Calculated properties

HSE06 gives Zn3Pd(100) in I4/mmm, tetragonal (3.8 Å thin film) (remark: doubtful) a density of states within about 0.2 eV of the Fermi level of 0.362 states/eV per atom.
PBEsol gives Nb2HfSb in Cmcm, orthorhombic a density of states within about 0.2 eV of the Fermi level of 0.710 states/eV per atom.
PBEsol+SOC predicts that Ni3PtCo2 in Amm2, orthorhombic has a density of states within about 0.2 eV of the Fermi level of 1.188 states/eV per atom, a largest spin moment on one atom of 1.789 μB and a largest orbital moment on one atom, in size of 0.095 μB.
HSE06 gives ZnTi6As2(10-10) in P-62m, hexagonal (11.9 Å thin film) a density of states within about 0.2 eV of the Fermi level of 0.607 states/eV per atom.
HSE06 gives InPt2SrSb(100) in P2_1/m, monoclinic (9.4 Å thin film) a density of states within about 0.2 eV of the Fermi level of 0.375 states/eV per atom.
PBEsol predicts that the (0001) surface of Ta2W5 in R-3m (6.4 Å film) has a density of states within about 0.2 eV of the Fermi level of 1.031 states/eV per atom.
PBEsol predicts that a (010)-oriented slab of SnLa2Se (with a thickness of about 12 Å, orientation given in the ordered crystal's own axes) has a density of states within about 0.2 eV of the Fermi level of 0.522 states/eV per atom.
AM05 predicts that AgPd2Sb(110) in Fm-3m, cubic (9.1 Å thin film) (remark: doubtful) has a density of states within about 0.2 eV of the Fermi level of 0.480 states/eV per atom.
TM predicts that InZr4SiC2(11-20) in P-6m2, hexagonal (8.3 Å thin film) has a density of states within about 0.2 eV of the Fermi level of 0.683 states/eV per atom.
r2SCAN+rVV10 gives Zn3Au2Sc2 in C2/m, monoclinic a density of states within about 0.2 eV of the Fermi level of 0.485 states/eV per atom.
PBEsol predicts that InTi5(010) in Amm2, orthorhombic (8.8 Å thin film) has a density of states within about 0.2 eV of the Fermi level of 1.452 states/eV per atom.
LDA gives a (110)-oriented slab of SnTi3 (around 10 Å in thickness) a density of states within about 0.2 eV of the Fermi level of 1.365 states/eV per atom.
r2SCAN gives a 2D slab of HfTe in P4/nmm, tetragonal (3L) a density of states within about 0.2 eV of the Fermi level of 0.604 states/eV per atom.
OFR2 gives the (001) surface of Rh2Pt5 in C2/m (6.1 Å film) a density of states within about 0.2 eV of the Fermi level of 1.851 states/eV per atom.
HSE06 gives FeYGe(100) in I4/mmm, tetragonal (6.0 Å thin film) a density of states within about 0.2 eV of the Fermi level of 0.435 states/eV per atom, a spin polarisation near the Fermi level of 28.33 % and a largest spin moment on one atom of 2.818 μB.
HISS gives the (001) surface of Ag2ZnF5 in Cmcm (15.9 Å film) a density of states within about 0.2 eV of the Fermi level of 0.416 states/eV per atom.